Simulation summary

[RPBE ΔSCF on r2SCAN+rVV10 geometries] bare W(110), C atom (in C2H6Si; bonded to 3 H and Si) of the adsorbed product of the step SiMe3* → SiMe2* + Me* (earlier: SiMe3(NMe2) dissociates at its bond to NMe2), coverage 0.88 per nm² (remark: its lab check passed, but had no case like this; the product may have lower forms): core-level C 1s binding energy (from the Fermi level, calibrated to one measured line) = 283.96 eV
[HSE06 ΔSCF on r2SCAN+rVV10 geometries] dried amorphous SiO2, with strained, exposed Si and 1.4 free OH per nm², C atom (in C4H13N2Si; bonded to 3 H and N; one of 4 alike) of reacted SiH(NMe2)3 (split into C4H13N2Si (on O) and C2H6N (on Si)), coverage 0.69 per nm² (remark: its lab check passed, but had no case like this; one small patch, and a learned potential made the glass; the surface is metastable, as it has a lower form; other products may be lower): core-level C 1s binding energy (from the vacuum level of the adsorbate-free surface, calibrated to one measured line) = 291.35 eV
[HSE06 ΔSCF on r2SCAN+rVV10 geometries] bare (100)-oriented silicon surface with asymmetric dimers in a primitive (2×2) pattern, C atom (in CO; bonded to O, and to Si of the surface) of reacted W(CO)6 (split into C5O5W (on Si) and CO (on Si)), θ = 0.85 nm⁻² (remark: its lab check passed, but had no case like this; other products may be lower; less sure, as electrons probably drifted into a level that the hole pulls down): core-level C 1s binding energy (from the vacuum level of the adsorbate-free surface, calibrated to one measured line) = 292.32 eV
[r2SCAN ΔSCF on r2SCAN+rVV10 geometries] hydroxylated (0001) surface of α-Al₂O₃ with a bridging OH density of 15.3 nm⁻², C atom (in C9H24HfN3; bonded to 3 H and C; one of 3 alike) of the adsorbed product of the step O-H* + Hf(NEtMe)4 → O-Hf(NEtMe)3* + HNEtMe, θ = 0.73 nm⁻² (remark: its lab check passed, but had no case like this; the product may have lower forms): core-level C 1s binding energy (from the vacuum level of the adsorbate-free surface, calibrated to one measured line) = 288.68 eV
[HSE06 ΔSCF on r2SCAN+rVV10 geometries] hydroxylated MgO(111), with 13.1 bridging OH per nm², C atom (in C2H5S, which has no bond to the surface; bonded to 3 H and C) of the adsorbed product of the step OH* + EtSH → SEt* + H2O, coverage 1.09 per nm² (remark: its lab check passed, but had no case like this; the product may have lower forms): core-level C 1s binding energy (from the vacuum level of the adsorbate-free surface, calibrated to one measured line) = 288.21 eV
[PBEsol ΔSCF on r2SCAN+rVV10 geometries] bare monoclinic HfO2(-111), C atom (in C4H12NSi; bonded to 3 H and N; one of 2 alike) of reacted SiMe2(NMe2)2 (split into C4H12NSi (on Hf and O) and C2H6N (on Hf)), coverage 0.76 per nm² (remark: its lab check passed, but had no case like this; other products may be lower): core-level C 1s binding energy (from the vacuum level of the adsorbate-free surface, calibrated to one measured line) = 291.23 eV
[PBEsol ΔSCF on r2SCAN+rVV10 geometries] bare Ru(0001), C atom (bonded to 3 C and Pt) of intact adsorbed Pt(MeCp)Me3, coverage 0.99 per nm² (remark: its lab check passed, but had no case like this; partly dissociated, with a bond stretched by over 18%; at best metastable, as a reacted form is lower): core-level C 1s binding energy (from the Fermi level, calibrated to one measured line) = 284.60 eV
[r2SCAN ΔSCF on r2SCAN+rVV10 geometries] bare a-InGaZnO₄, C atom (bonded to 3 H and C; 0.6 Å above the adsorbate-free surface's top heavy atom; one of 2 alike) of intact adsorbed AlEt3, θ = 0.86 nm⁻² (remark: its lab check passed, but had no case like this; one small patch, and a learned potential made the glass; at best metastable, as a reacted form is lower): core-level C 1s binding energy (from the vacuum level of the adsorbate-free surface, calibrated to one measured line) = 289.73 eV
[r2SCAN ΔSCF on r2SCAN+rVV10 geometries] bare (111)-oriented rhodium surface, C atom (in C2H5S; bonded to 2 H, C and S) of reacted EtSH (split into C2H5S (on Rh) and H (on Rh)), θ = 1.01 nm⁻² (remark: its lab check passed, but had no case like this; other products may be lower): core-level C 1s binding energy (from the Fermi level, calibrated to one measured line) = 284.91 eV
[RPBE ΔSCF on r2SCAN+rVV10 geometries] clean RuAl(110) slab, C atom (bonded to O and S, and to 2 Ru of the surface) of intact adsorbed COS, θ = 1.00 nm⁻² (remark: its lab check passed, but had no case like this; at best metastable, as a reacted form is lower): core-level C 1s binding energy (from the Fermi level, calibrated to one measured line) = 285.41 eV
[r2SCAN ΔSCF on r2SCAN+rVV10 geometries] bare TiSi₂ (001) substrate (C54 phase), C atom (bonded to 3 H and C) of intact adsorbed EtSH, θ = 0.64 nm⁻² (remark: its lab check passed, but had no case like this; the thin slab distorts; the surface is metastable, as it has a lower form; the hole is probably overscreened in this small cell; a charge-transfer final state, so the main line may lie higher): core-level C 1s binding energy (from the Fermi level, calibrated to one measured line) = 286.33 eV
[r2SCAN ΔSCF on r2SCAN+rVV10 geometries] bare (110)-oriented molybdenum surface, C atom (in C8H10O2Ru; bonded to O and Ru, and to 3 Mo of the surface; one of 2 alike) of the adsorbed product of the step Ru(dmbd)(CO)3 → Ru(dmbd)(CO)2* + CO* (dmbd = 2,3-dimethylbutadiene), θ = 0.89 nm⁻² (remark: its lab check passed, but had no case like this; the product may have lower forms): core-level C 1s binding energy (from the Fermi level, calibrated to one measured line) = 284.53 eV